formula, symmetry, method, result
Ba2SrSc2S6, "I4mm, no. 107", DFT (PBEsol), density 3.687 g/cm³; mean distance to the nearest neighbour 2.599 Å; lattice constant a 4.882 Å; lattice constant c 24.36 Å; mean distance from Ba to its 8 nearest neighbours 3.273 Å; mean distance from Sr to its 8 nearest neighbours 3.323 Å
ordered Al0.25In0.5Ga0.25As0.5Sb0.5, "Pmm2, no. 25", DFT (PBEsol), density 5.246 g/cm³; mean distance to the nearest neighbour 2.580 Å; lattice constant a 4.292 Å; lattice constant b 8.680 Å; lattice constant c 6.114 Å; mean distance from In to its 4 nearest neighbours 2.713 Å
Sc4AlGaN6, "Cm, no. 8", DFT (PBEsol), density 4.055 g/cm³; mean distance to the nearest neighbour 1.984 Å; lattice constant a 6.163 Å; lattice constant b 10.69 Å; lattice constant c 4.482 Å; β of the conventional cell 90.05 °
Zr2TaAu, "Ama2, no. 40", DFT (PBEsol), density 12.16 g/cm³; mean distance to the nearest neighbour 2.738 Å; lattice constant a 5.339 Å; lattice constant b 7.585 Å; lattice constant c 7.555 Å; mean distance from Zr to its 14 nearest neighbours 3.112 Å
ordered K0.5Rb0.5LaSn2O6, "I4/mmm, no. 139", DFT (PBE), density 6.350 g/cm³; mean distance to the nearest neighbour 2.215 Å; lattice constant a 5.813 Å; lattice constant c 16.55 Å; mean distance from Rb to its 12 nearest neighbours 3.059 Å; mean distance from K to its 12 nearest neighbours 3.052 Å
Li2NaAgS2, P-4m2, DFT (PBE), density 3.061 g/cm³; mean distance to the nearest neighbour 2.633 Å; mean distance from Ag to its 4 nearest neighbours 2.618 Å; mean distance from Na to its 4 nearest neighbours 2.663 Å
Ba2TeS, P4/mmm, DFT (PBEsol), density 4.852 g/cm³; mean distance to the nearest neighbour 3.336 Å; mean distance from S to its 6 nearest neighbours 3.337 Å; mean distance from Te to its 6 nearest neighbours 3.337 Å
Ta4Nb2CN2, "P1, no. 1", DFT (PBEsol), density 13.20 g/cm³; mean distance to the nearest neighbour 2.151 Å; lattice constant a 4.911 Å; lattice constant b 5.298 Å; lattice constant c 5.300 Å; mean distance from N to its 6 nearest neighbours 2.152 Å
ordered Sr3Al0.5In0.5N3, "P-6, no. 174", DFT (PBEsol), density 4.579 g/cm³; mean distance to the nearest neighbour 2.229 Å; lattice constant a 7.663 Å; lattice constant c 5.359 Å; mean distance from Al to its 3 nearest neighbours 1.861 Å; mean distance from In to its 3 nearest neighbours 2.101 Å
ordered In0.5Ga0.5P0.5Sb0.5, "Pmm2, no. 25", DFT (PBEsol), density 5.217 g/cm³; mean distance to the nearest neighbour 2.518 Å; mean distance from Ga to its 4 nearest neighbours 2.531 Å; mean distance from In to its 4 nearest neighbours 2.665 Å
CoNiTiSnO6, R3, DFT (PBEsol), density 6.012 g/cm³; mean distance to the nearest neighbour 1.964 Å; lattice constant a 5.144 Å; lattice constant c 13.75 Å; mean distance from Ni to its 6 nearest neighbours 2.062 Å; mean distance from Co to its 6 nearest neighbours 2.071 Å
ordered BiI0.75Br0.25, "Cm, no. 8", r2SCAN+D3(BJ), density 6.756 g/cm³; mean distance to the nearest neighbour 3.039 Å; lattice constant a 14.54 Å; lattice constant b 4.337 Å; lattice constant c 10.64 Å; β of the conventional cell 108.2 °